* Nb4W3Cr intermetallic (P4/mmm, No. 123): r2SCAN meta-GGA resistivity times mean free path along worst axis 11.3 ×10⁻¹⁶ Ω m²
* VRhIr2 (Amm2): r2SCAN meta-GGA resistivity times mean free path along worst axis 13.9 ×10⁻¹⁶ Ω m²
* ZrIr intermetallic (Cmcm, No. 63): r2SCAN meta-GGA resistivity times mean free path along worst axis 47.1 ×10⁻¹⁶ Ω m²
* La3YCu4 intermetallic (P4/mmm, No. 123): r2SCAN meta-GGA resistivity times mean free path along worst axis 16.8 ×10⁻¹⁶ Ω m²
* Y2Ir3Si4 (yttrium iridium silicide) (Cmce, No. 64): r2SCAN meta-GGA resistivity times mean free path along worst axis 30.8 ×10⁻¹⁶ Ω m²
* Ta2CoNi6 intermetallic (C2/m, No. 12): r2SCAN meta-GGA resistivity times mean free path along worst axis 27.9 ×10⁻¹⁶ Ω m²
* KGaSnTe3 (Cmcm): r2SCAN+rVV10 resistivity times mean free path along worst axis 990 ×10⁻¹⁶ Ω m²
* Ba2PdSn6 intermetallic (P-3m1, No. 164): r2SCAN meta-GGA resistivity times mean free path along worst axis 34.2 ×10⁻¹⁶ Ω m²
* Ag3Se2 (silver selenide) (C2/m, No. 12): r2SCAN meta-GGA resistivity times mean free path along worst axis 23.7 ×10⁻¹⁶ Ω m²
* CrRu2Zn intermetallic (P4/mmm, No. 123): r2SCAN meta-GGA resistivity times mean free path along worst axis 21.6 ×10⁻¹⁶ Ω m², spin polarisation of current -5 %
* MnPtGe (manganese platinum germanide) (P-6m2, No. 187): r2SCAN meta-GGA resistivity times mean free path along worst axis 13.5 ×10⁻¹⁶ Ω m², spin polarisation of current 26 %
* CuGaAl4 intermetallic (I4_1/amd, No. 141): r2SCAN meta-GGA resistivity times mean free path along worst axis 16.1 ×10⁻¹⁶ Ω m²
* Rh4La2GeSb3 (P-4m2, No. 115): r2SCAN meta-GGA resistivity times mean free path along worst axis 49.2 ×10⁻¹⁶ Ω m², spin polarisation of current 11 %
* Mg2Rh5BeB2 (P4/mbm): r2SCAN meta-GGA resistivity times mean free path along worst axis 27.0 ×10⁻¹⁶ Ω m²
* Zr2RhPd intermetallic (Amm2, No. 38): r2SCAN meta-GGA resistivity times mean free path along worst axis 14.9 ×10⁻¹⁶ Ω m²
* Zn11GaSn intermetallic (C2/m, No. 12): r2SCAN meta-GGA resistivity times mean free path along worst axis 12.7 ×10⁻¹⁶ Ω m²
* Li4PdCd intermetallic (Cmcm, No. 63): r2SCAN meta-GGA resistivity times mean free path along worst axis 14.7 ×10⁻¹⁶ Ω m²
* La5Pt4Au intermetallic (Immm, No. 71): r2SCAN meta-GGA resistivity times mean free path along worst axis 19.1 ×10⁻¹⁶ Ω m²
* La5Au3 intermetallic (P6_3/mcm, No. 193): r2SCAN meta-GGA resistivity times mean free path along worst axis 31.6 ×10⁻¹⁶ Ω m²
* Ba2Rh5B4 (barium rhodium boride) (Fmmm, No. 69): r2SCAN meta-GGA resistivity times mean free path along worst axis 24.3 ×10⁻¹⁶ Ω m²
* La3FeO7 (Cmcm): r2SCAN+U resistivity times mean free path along worst axis 167 ×10⁻¹⁶ Ω m², spin polarisation of current 48 %
* Mg5PdAu2In2 intermetallic (P4/mbm, No. 127): r2SCAN meta-GGA resistivity times mean free path along worst axis 15.2 ×10⁻¹⁶ Ω m²
* BaInAl (C2/m): r2SCAN meta-GGA resistivity times mean free path along worst axis 114 ×10⁻¹⁶ Ω m²
* Y6RhBi2 intermetallic (P-62m, No. 189): r2SCAN+rVV10 resistivity times mean free path along worst axis 61.5 ×10⁻¹⁶ Ω m², spin polarisation of current 46 %
* BaIrInSn intermetallic (R3m, No. 160): r2SCAN meta-GGA resistivity times mean free path along worst axis 21.8 ×10⁻¹⁶ Ω m²
* Bi5Al2O12 (bismuth aluminum oxide) (C2/m, No. 12): r2SCAN meta-GGA resistivity times mean free path along worst axis 155 ×10⁻¹⁶ Ω m², spin polarisation of current -94 %
* HfPd6Au5 intermetallic (Cmmm, No. 65): r2SCAN meta-GGA resistivity times mean free path along worst axis 16.2 ×10⁻¹⁶ Ω m²
* Mg5InSn3 intermetallic (P6_3/mcm, No. 193): r2SCAN meta-GGA resistivity times mean free path along worst axis 22.0 ×10⁻¹⁶ Ω m²
* Hf4NiCuSb2 (Pm): r2SCAN meta-GGA resistivity times mean free path along worst axis 67.3 ×10⁻¹⁶ Ω m²
* Cu14AuGe (copper gold germanide) (Amm2, No. 38): r2SCAN meta-GGA resistivity times mean free path along worst axis 11.0 ×10⁻¹⁶ Ω m²
* SrRhGa intermetallic (Pnma, No. 62): r2SCAN meta-GGA resistivity times mean free path along worst axis 49.4 ×10⁻¹⁶ Ω m²
* Ba2AgAu3Al4 (P-4m2): r2SCAN meta-GGA resistivity times mean free path along worst axis 34.0 ×10⁻¹⁶ Ω m²